Calculated properties

DFT-HSE06 predicts that Sr3Zn3Ga (P-1) has a density of states within about 0.4 eV of the Fermi level of 0.544 states/eV per atom. DFT (LDA) predicts that a neutral Ga monovacancy in BaZn3Ga (I4mm) (25 atoms per supercell) has a density of states within about 0.4 eV of the Fermi level of 0.486 states/eV per atom. SG4 predicts that AuCu2Sn3 (R-3c) has a density of states within about 0.4 eV of the Fermi level of 0.342 states/eV per atom. revTPSS gives Sn2TaSe6 (R-3) a density of states within about 0.4 eV of the Fermi level of 0.321 states/eV per atom. rVV10 gives a neutral Se antisite on the Pt site (site 3 of 3) in SnPt3Se8 (P2/m) (24 atoms per supercell) a density of states within about 0.4 eV of the Fermi level of 0.247 states/eV per atom. r2SCAN+SOC predicts that a neutral Zr vacancy (8-fold site) in Zr10In3Bi3 (P-62m) (32-atom cell) has a density of states within about 0.4 eV of the Fermi level of 0.684 states/eV per atom. DFT-r2SCAN gives Zn substituting for Ga (next to 1 N) in Ga2Al6N7P (P3m1) (25% Zn-doped) a density of states within about 0.4 eV of the Fermi level of 0.047 states/eV per atom. r2SCAN+rVV10 predicts that a neutral Bi monovacancy in Ge2BiGaTe5 (R3m) (36 atoms per supercell) (remark: doubtful) has a density of states within about 0.4 eV of the Fermi level of 0.415 states/eV per atom. DFT (LDA) predicts that Ga substituting for Si (9-fold site) in LaNi6Si4 (P-6m2) (1 in 12) has a density of states within about 0.4 eV of the Fermi level of 0.566 states/eV per atom. DFT-HSE06 gives a neutral Au antisite on the In site in Au3In4 (I-43d) (28 atoms per supercell) (remark: doubtful) a density of states within about 0.4 eV of the Fermi level of 0.238 states/eV per atom. DFT-PBEsol predicts that Cr substituting for Mn in BaMnNiP2 (I-4m2) (on 1 of 5 sublattice sites) has a density of states within about 0.4 eV of the Fermi level of 0.579 states/eV per atom. vdW-DF-cx predicts that Co2Al5 (P6_3/mmc) has a density of states within about 0.4 eV of the Fermi level of 0.283 states/eV per atom. SOGGA predicts that beta-NbPt3 has a density of states within about 0.4 eV of the Fermi level of 0.523 states/eV per atom. DFT-PBEsol predicts that a neutral C antisite on the Al site in ordered Cr2In0.5Al0.5C (P-6m2) (32 atoms per supercell) has a density of states within about 0.4 eV of the Fermi level of 0.853 states/eV per atom, a spin polarisation near the Fermi level of 1.90 %, a net spin moment of the cell of 0.593 μB and a largest spin moment on one atom of 0.626 μB. r2SCAN+SOC predicts that Ba2SrPd (Immm) has a density of states within about 0.4 eV of the Fermi level of 0.747 states/eV per atom. DFT-HSE06 predicts that Hf3Zr3ZnBi2 (P31m) has a density of states within about 0.4 eV of the Fermi level of 0.427 states/eV per atom. vdW-DF3-opt1 predicts that PdAu6Cu (P4/mmm) has a density of states within about 0.4 eV of the Fermi level of 0.319 states/eV per atom. DFT-r2SCAN predicts that a neutral Ni antisite on the La site in La2Ni3AuAs4 (P-4m2) (30 atoms per supercell) has a density of states within about 0.4 eV of the Fermi level of 0.460 states/eV per atom. HSE12s predicts that Ge substituting for Pt (site 1 of 2) in D0c Pt3Al (16.7% Ge-doped) has a density of states within about 0.4 eV of the Fermi level of 0.344 states/eV per atom. DFT-PBEsol predicts that a neutral Ge monovacancy (site 3 of 3) in CaRhGe2 (C2/m) (32 atoms per supercell) has a density of states within about 0.4 eV of the Fermi level of 0.498 states/eV per atom. DFT (LDA) predicts that Mo6SbAs (Pm-3) has a density of states within about 0.4 eV of the Fermi level of 0.676 states/eV per atom. DFT-r2SCAN predicts that a neutral Mn monovacancy in WMn2Ga (Fm-3m) (32 atoms per supercell) has a density of states within about 0.4 eV of the Fermi level of 0.481 states/eV per atom, a spin polarisation near the Fermi level of -7.10 %, a net spin moment of the cell of 38.7 μB and a largest spin moment on one atom of 3.394 μB. DFT-HSE06 gives Si substituting for Ge in orthorhombic Cu2GeSe3 (on 1 of 5 sublattice sites) (remark: doubtful: the average over energy may be far from the value at the Fermi level itself, and can even change the other way) a density of states within about 0.4 eV of the Fermi level of 0.043 states/eV per atom. DFT-PBEsol gives Sr8Pd5Au (I-4) a density of states within about 0.4 eV of the Fermi level of 0.432 states/eV per atom, a shear modulus (Hill average) of 14.79 GPa, a Young's modulus (Hill average) of 39.06 GPa, an elastic constant C11 of 70.91 GPa, an elastic constant C12 of 18.70 GPa and an elastic constant C13 of 18.95 GPa.